Computed values

r²SCAN + T-matrix and Boltzmann transport run on cubic diamond (carbon), Zr at a substitutional site, electrically neutral (remark: this method missed its lab check; rough, as it's largely extrapolated to long waves) finished: phonon thermal conductivity at room temperature and a defect density of 1 × 10²¹ cm⁻³ = 114 W/m·K
r²SCAN run on zinc blende SiGe, interstitial C, ordered alloy, total magnetic moment 0 μB for q = 0 and 1 μB for q = -1 finished: configuration-coordinate difference ΔQ between the q = 0 and q = -1 equilibrium geometries = 2.32 amu^½ Å, ΔR_max between charge states 0 and -1 = 0.25 Å
RPBE//rev-vdW-DF2 run on cyclo[C(C(CH₂)(CH₃))CHCHC(CH₃)CHCH](ads) + O(ads) → cyclo[C(C(CH₂)₂)CHCHC(CH₃)CHCH](ads) + OH(ads) on Ru(101̄5) (remark: not checked against measurements) finished: reaction energy with each species adsorbed separately = 0.41 eV
RPBE ΔSCF on r²SCAN+rVV10 geometries run on clean (0001) surface of cobalt, C atom (in C2H5S; bonded to 2 H, C and S) of the adsorbed product of the step EtSH → SEt* + H* (EtSH dissociates at a bond to H), adsorbed at a surface density of 1.19 × 10¹⁴ per cm² (remark: its lab check passed, but had no case like this; the product may have lower forms) finished: C 1s BE (vs. E_F, one-point calibration to experiment) = 284.80 eV
r²SCAN run on OsAl in Pm3̄m, Cl interstitial migration, highest saddle point along the three-dimensional migration path, Cl adjacent to 3 Al and 2 Os finished: lower local-mode energy ħω_⊥ of chlorine transverse to the path (frozen host) = 52 meV, energy ħω of the higher of the two Cl modes transverse to the diffusion path (frozen lattice) = 61 meV
r²SCAN with HSE06 band edges run on polar orthorhombic zirconia, Ir incorporated on the Zr sublattice (remark: a further charge may be stable) finished: q_min (lowest stable charge state) = -3 e
HSE06 on r²SCAN geometries run on amorphous indium zinc oxide with an atomic In:Zn ratio of 1:3, O atom (of a hydroxyl; neighbours Zn at 1.99 Å (which has 4 O), Zn at 2.01 Å (4 O), Zn at 2.02 Å (4 O); H at 0.995 Å; 1.0 Å from the defect) at interstitial H (charge +1; as a hydroxyl; nearest metals Zn at 2.5 Å, Zn at 2.5 Å, Zn at 2.5 Å, Zn at 2.6 Å and Zn at 2.7 Å) (remark: such values missed their lab check; a learned potential made the glass) finished: oxygen-17 quadrupolar coupling C_Q = -4.31 MHz, EFG tensor asymmetry = 0.62
scalar-relativistic MP2 run on free pair of neutral phosphorus and lanthanum atoms, vs. E_cm, classical scattering on the repulsive part of V(r), lowest state found (remark: not checked against measurements; less sure, as one determinant describes the pair poorly) finished: diffusion cross section at 100 eV = 4.66 Å², diffusion cross section at 300 eV = 2.74 Å², diffusion cross section at 1000 eV = 1.33 Å²
PBEsol ΔSCF on r²SCAN+rVV10 geometries run on amorphous SiO2 with 4.1 OH per nm², N atom (in C12H31MoN4; bonded to 2 C and Mo) of reacted Mo(NtBu)2(NMe2)2 (turned into C12H31MoN4 (with H from the slab, on O)), coverage 0.34 per nm² (remark: not checked against measurements; one small patch, and a learned potential made the glass; the surface is metastable, as it has a lower form; other products may be lower) finished: core-level N 1s binding-energy shift (relative to N bonded to 2 C and Mo in gaseous Mo(NtBu)2(NMe2)2) = -0.04 eV
rev-vdW-DF2 run on splitting of CHCHO* into co-products HCO* and CH* on the (111) face of molybdenum (remark: not checked against measurements) finished: reaction energy with each species adsorbed separately = 0.36 eV
r²SCAN+rVV10 run on w-GaN, (0001) film, +1% epitaxial strain (remark: not checked against measurements) finished: c-axis longitudinal speed of sound under open-circuit conditions = 8.04 km/s
r²SCAN+rVV10 run on Hf₀.₅Zr₀.₅O₂ (polar orthorhombic Pca2₁) doped with Ga on 12.5% of the cation sublattice and charge-balanced by vacancies on 3.12% of O sites, ε_biax = 0%, (111) film, one Hf₁₄Zr₁₄Ga₄O₆₂ SQS, monodomain, axes: 1 long, 3 along P (P = 0 in fluorite) (remark: not checked against measurements) finished: elastic stiffness C11 = 320 GPa, elastic stiffness C22 = 363 GPa, elastic stiffness C33 = 371 GPa, elastic stiffness C23 = 126 GPa, elastic stiffness C13 = 93 GPa, elastic stiffness C12 = 126 GPa
r²SCAN-D4//ωB97X-D3(BJ) run on gas-phase reaction WF6 + Si(NH2)(OSiH3)3 → W(NHSi(OSiH3)3)F5 + HF, second reactant: a molecular model of an amino group on oxide; surface modeled: silicon oxynitride (remark: not checked against measurements) finished: enthalpy change of the reaction at 298 K = 48.7 kJ mol⁻¹
HSE06-D3//r²SCAN+rVV10 run on SiH3(NMe2) adsorbed on Ge(100)-(2×1), with one Cl on each dimer atom, coverage 0.78 per nm², intact (remark: not checked against measurements; at best metastable, as a reacted form is lower in r2SCAN+rVV10) finished: binding energy to the surface (negative if bound) = -0.35 eV
r²SCAN run on low-density non-crystalline InGaZnO₄ (mass density 5.53 g/cm³), O atom (bonded to 1 In, 1 Ga and 1 Zn; 3.34 Å from the defect) at an O vacancy (charge +2; the missing O was bonded to 2 In and 2 Zn; nearest metals In at 2.0 Å, Zn at 2.5 Å, In at 2.6 Å, Zn at 3.1 Å and Zn at 3.3 Å) (remark: not checked against measurements; a learned potential made the glass; includes a lasting rearrangement of the glass; without the cell's charged background, about 0.2 eV higher per unit of positive charge; with the core hole its sign may differ) finished: initial-state O 1s core-level shift (CLS) from the mean O binding energy in the defect-free film = -0.01 eV, O 1s binding energy shift in the initial-state approximation, relative to the same atom without the defect = -0.13 eV
PBE0-D3(BJ)/SMD//B3LYP-D4 with no outer waters run on the aqueous equilibrium [WO2(C3H3O4)(OH)(H2O)] + C3H4O4 ⇌ [WO2(C3H3O4)2(H2O)] + H2O, ligand, in any protonation state: malonate (remark: not checked against measurements, and ωB97M-V/SMD's mean absolute error on binding constants is 8.1 log units) finished: common logarithm of the reaction equilibrium constant at 25 °C = -4.1
r²SCAN run on InP (F-43m) with S replacing 3.12% of the P atoms (6.1×10²⁰ cm⁻³), regular array of uncharged dopant atoms, r2SCAN+rVV10-optimized cell of the undoped host, spin-orbit effects omitted (remark: the same calculation in HSE06 missed its lab check; the Fermi level is uncertain; the sampled k-points may miss some valleys) finished: Fermi level relative to the valence band maximum = 1.989 eV, absorption-edge blueshift = 0.988 eV
ωB97M-V/SMD//B3LYP-D4 run on breaking of the Ge-Si bond in a cluster model of SiGe, Ge(OH)₃-SiH₃, on reaction with HF in the aqueous phase, plus 3 explicit H2O, etchant conc. 1 M, proceeding associatively (remark: this method missed its lab check) finished: reactant-complex free energy at 25 °C, referenced to the free reactants = 25.5 kJ mol⁻¹, Gibbs free energy of the first intermediate (adduct) relative to the separated reactants at 25 °C = 43.8 kJ mol⁻¹, ΔG of the second intermediate vs. separated reactants (bond broken, new group bound to the center, 25 °C) = 170.5 kJ mol⁻¹, G(product complex) − G(separated reactants) at 25 °C = -10.1 kJ mol⁻¹
B3LYP-D4/C-PCM with no outer waters run on [VOCl(H₂O)₄]⁺ dissolved in water, distorted octahedral geometry, doublet spin state finished: O–H bond length of the H with the most positive partial charge = 0.972 Å, zero-point energy = 273.1 kJ mol⁻¹, CN of V = 6
ωB97M-V//ωB97X-D3(BJ) run on gaseous InH3(NHMe2), name: (dimethylamine)trihydridoindium finished: ΔE for relaxation of the cation from the neutral geometry to a weakly bound fragment complex = -2.24 eV
RPBE + transition-state theory with r²SCAN vibrations run on pentatitanium trisilicide (Ti₅Si₃) in P6₃/mcm, 0.2 at.% Ti-rich (remark: the same calculation in r2SCAN missed its lab check on diffusion in compounds; a lower path may exist) finished: activation energy for net-transport (non-tracer) diffusion of Si along the c axis at 300 °C = 3.00 eV, log₁₀(D_c / cm² s⁻¹) for net Si transport at 100 °C (non-tracer) = -43.6, log₁₀(D_c / cm² s⁻¹) for net Si transport at 300 °C (non-tracer) = -29.6, log₁₀(D_c / cm² s⁻¹) for net Si transport at 400 °C (non-tracer) = -25.7
B3LYP-D4/C-PCM run on intermediate in the aqueous cleavage of the Si-N bond of Si(OH)3-NH2 (a cluster model of silicon nitride) by HF with HCl, 3 further explicit waters, etchant at 1 mol/L, its parts already together, associative path; at this point: adduct finished: Si–N distance to the leaving group = 1.943 Å, Si–F distance to the incoming group = 1.702 Å, bond angle between the newly attached and departing groups = 180 degrees
RPBE-D3//r²SCAN+rVV10 run on AlMe3 adsorbed on amorphous HfO2 with 6.7 F per nm², undissociated, 0.84 molecules/nm² (remark: not checked against measurements; one small patch, and a learned potential made the glass; counts from the monomer, though the vapour can be largely dimers; the surface is metastable, as it has a lower form) finished: binding energy to the surface (negative if bound) = -1.36 eV
HSE06 on r²SCAN geometries run on a-In–Ga–Zn–O with cation ratio In:Ga:Zn = 1:1:2, O atom (bonded to 1 Ga and 2 Zn at 1.80 to 1.89 Å), quenched structure 3, no defects (remark: such values missed their lab check; a learned potential made the glass) finished: oxygen-17 quadrupolar coupling C_Q = 4.98 MHz
HISS run on O interstitial near the amorphous HfO₂/amorphous In₃GaZn₂O₈ interface, 1.8 Å into the amorphous In3GaZn2O8 from interface 1, bonded to 1 Hf + 1 O at charge +2, bonded to 1 Hf + 2 Zn at charge -2 (remark: one site in one model; its depth differs with its charge; the same calculation in HSE06 missed its lab check) finished: effective correlation energy U for defect charge q = +1 = 0.00 eV, effective correlation energy U for defect charge q = 0 = 1.70 eV, effective correlation energy U for defect charge q = -1 = -0.82 eV
ωB97M-V//ωB97X-D3(BJ) run on reaction Mo(CO)(NO)(g) + e⁻ → Mo(NO)(g) + CO⁺(g) + 2e⁻ (remark: not checked against measurements; a ground state's spin is unsure; spin-contaminated) finished: thermochemical threshold at 0 K = 15.19 eV
r²SCAN run on amorphous In-Ga-Zn oxide (In:Ga:Zn = 2:1:2), Zn atom (bonded to 4 O; 3.73 Å from the defect) at an O vacancy holding two H (charge +2; as one H on metal and a hydroxyl; the missing O was bonded to 3 In and 1 Ga; nearest metals Ga at 1.8 Å, In at 2.3 Å, In at 2.5 Å, In at 2.5 Å and Ga at 3.6 Å) (remark: not checked against measurements; a learned potential made the glass; without the cell's charged background, about 0.2 eV higher per unit of positive charge; with the core hole its sign may differ) finished: initial-state Zn 1s core-level shift (CLS) from the mean Zn binding energy in the defect-free film = -0.06 eV, Zn 1s binding energy shift in the initial-state approximation, relative to the same atom without the defect = -0.02 eV
PBE0-D3(BJ)//ωB97X-D3(BJ) run on gas-phase dissociative ionization e⁻ + Ti(SiMe3)Cl3 → Ti(SiMe3)Cl2 + Cl⁺ + 2 e⁻ (remark: not checked against measurements) finished: thermochemical threshold at 0 K = 17.42 eV
a collision-limit estimate on PBE0-D3(BJ) run on gas-phase reaction NbCl4(OH) → NbCl4 + OH (remark: not checked against measurements) finished: maximum possible log10 k∞ at 200 °C, k∞ in s⁻¹ = -19.0, maximum possible log10 k∞ at 300 °C, k∞ in s⁻¹ = -12.6, maximum possible log10 k∞ at 400 °C, k∞ in s⁻¹ = -8.1
r²SCAN+rVV10 run on 5-layer stack of WS2 in AbA BcB CaC AcA BaB stacking, stacking listed bottom to top, anions in uppercase finished: van der Waals gap between the facing atomic planes of layers 1 and 2 from the bottom = 3.127 Å, van der Waals gap between the facing atomic planes of layers 2 and 3 from the bottom = 3.118 Å, van der Waals gap between the facing atomic planes of layers 3 and 4 from the bottom = 3.126 Å, van der Waals gap between the facing atomic planes of layers 4 and 5 from the bottom = 3.127 Å
PBE0-D3(BJ) run on gas-phase reaction MoO2Cl2 → MoOCl2 + O (remark: not checked against measurements) finished: reaction enthalpy Δ_rH at T = 298 K = 571.6 kJ mol⁻¹, entropy change of the reaction at 298 K and 1 bar = 160 J/(mol K)
DD-RSH-CAM run on zinc selenide (ZnSe), interstitial Co (remark: a lower state may be missing; a further charge may be stable; this method missed its lab check) finished: highest thermodynamically stable charge state = 2 e, q_min (lowest stable charge state) = 0.00 e